low-cristobalite SiO2 (101) facet terminated by single silanols at 4.9/nm², C atom (in C12H33N4Ti; bonded to 3 H and N; one of 4 alike) of reacted Ti(NEtMe)4 (turned into C12H33N4Ti (with H from the slab, on O)), adsorbed at a surface density of 0.61 × 10¹⁴ per cm² | r2SCAN ΔSCF on r2SCAN+rVV10 geometries (remark: not checked against measurements; other products may be lower) | core-level C 1s binding-energy shift (relative to C bonded to 3 H and N in gaseous Ti(NEtMe)4, a mean over 4 such atoms): 0.02 eV | initial-state part of the C 1s shift (relative to C bonded to 3 H and N in gaseous Ti(NEtMe)4, a mean over 4 such atoms): 0.59 eV | final-state (screening) part of the C 1s shift (relative to C bonded to 3 H and N in gaseous Ti(NEtMe)4, a mean over 4 such atoms): -0.57 eV
C-type yttrium oxide, Zr_{Y}-V_{O} associate, charge 0, spin 1/2, on the Y site with 6 O at a mean 2.28 Å, about C1 symmetry, nucleus: O with 4 Y at 2.26 to 2.31 Å, 5.73 Å from the atom with the most spin | HSE06 | local p-channel spin population (PAW-sphere projection): 0.006 electrons
tetragonal germanium dioxide, Ga_{Ge}-Si_{Ge} associate, charge -1, atom: Si with 6 O at 1.75 to 1.86 Å, part of the defect | r²SCAN | ground-state q_Bader(Si): 3.25 e
Mn atom at the coherent Ir/Ru interface with Ir(111) ∥ Ru(0001), Ir site, d = 1.1 Å from interface, 0.77 nm²/solute atom, surface cells 1:1, twist θ = 0°, ε(Ru) = 0.5% and 0.5% | r²SCAN (remark: not checked against measurements; an idealized interface, with no sites tried inside the Ru) | E_seg vs. substitutional solute in bulk Ir (E_seg < 0: segregation favored): 0.39 eV
elementary step CH3NH2* → CH3NH* + H* on the Al/Cu-terminated θ-CuAl2(101) surface | r2SCAN+rVV10//rev-vdW-DF2 (remark: the same calculation in rev-vdW-DF2 missed its lab check) | forward activation barrier from the adsorbed reactant: 1.12 eV | TS energy vs. gas-phase reactant: -0.11 eV
pristine GaN (10-10) facet, surface N atom (bonded to 3 Ga, and to B of the adsorbate; level with the adsorbate-free surface's top heavy atom) beside intact adsorbed BF3, adsorbed at a surface density of 1.01 × 10¹⁴ per cm² | HSE06 ΔSCF on r2SCAN+rVV10 geometries (remark: its lab check passed, but had no case like this; partly dissociated, with a bond stretched by over 18%) | N 1s binding energy (referenced to the vacuum level of the adsorbate-free surface, calibrated to one measured line): 402.39 eV | binding energy offset of the nitrogen 1s photoemission peak from the substrate's own peak: 0.60 eV
indium gallium oxide (amorphous, 1 In per 1 Ga), In atom (bonded to 5 O at 2.03 to 2.32 Å) (the higher in coupling of 2 such), quenched sample no. 7, free of defects | HSE06 on r2SCAN geometries (remark: such values missed their lab check, which had only other elements; a learned potential made the glass) | ¹¹⁵In nuclear quadrupole coupling constant (C_Q): 175 MHz
bare Rh(111) slab, Ni atom (in C3NiO3; bonded to 3 C, and to 3 Rh of the surface) of the adsorbed product of the step Ni(CO)4 → Ni(CO)3* + CO*, adsorbed at a surface density of 1.01 × 10¹⁴ per cm² | PBEsol ΔSCF on r2SCAN+rVV10 geometries (remark: its lab check passed, but had no case like this; its calibration, in a metal, may not carry over; the product may have lower forms; less sure for a transition metal in a compound) | Ni 2p3/2 core-level binding energy relative to EF (calibrated against one experimental peak): 853.04 eV
initially bare Cu(111), then modified (added S: 9.1 per nm²), recoil ejection of S from the surface, kick along the outward normal to the S atom, which has 3 S-Cu bonds to the surface and is outermost, 0.66 nm² cell at 0 K, one trajectory after a recoil of 6.884 eV | r2SCAN molecular dynamics | force on S at 8.45 fs (positive back toward the surface): 3.27 eV/Å | force on S at 18.21 fs (positive back toward the surface): 4.00 eV/Å | force on S at 30.67 fs (positive back toward the surface): 2.48 eV/Å | force on S at 44.03 fs (positive back toward the surface): 1.77 eV/Å | force on S at 68.84 fs (positive back toward the surface): 0.81 eV/Å | force on S at 98.54 fs (positive back toward the surface): 0.38 eV/Å
indium zinc oxide (amorphous, 1 In per 3 Zn), O atom (bonded to 1 In and 3 Zn; 3.40 Å from the defect) at interstitial H (charge -1; as H on metal; nearest metals In at 1.8 Å, Zn at 2.5 Å, Zn at 2.6 Å, Zn at 2.7 Å and Zn at 3.2 Å) | r²SCAN (remark: not checked against measurements; a learned potential made the glass; usually not the lowest form at this charge; without the cell's charged background, about 0.2 eV higher per unit of positive charge; with the core hole its sign may differ) | O 1s XPS binding energy shift (initial-state approximation) referenced to the mean of all O sites in the defect-free film: -0.32 eV | initial-state contribution to the O 1s binding energy shift, referenced to the same atom with no defect present: 0.07 eV
adsorbed Si2Cl6 on a bare monoclinic HfO2 (001) surface, associative (non-dissociative) adsorption at 0.95 nm⁻² | rev-vdW-DF2//r2SCAN+rVV10 (remark: not checked against measurements; the surface is metastable, as it has a lower form; at best metastable, as a reacted form is lower in r2SCAN+rVV10) | adsorption energy (negative if bound): -2.45 eV
gold (Au) in Fm-3m, cubic, Zn_{Au}-V_{Au} associate, most stable configuration on the diffusion path | PBEsol (remark: a rival form or path lies close; this method missed its lab check) | Ω_rel: -9.8 Å3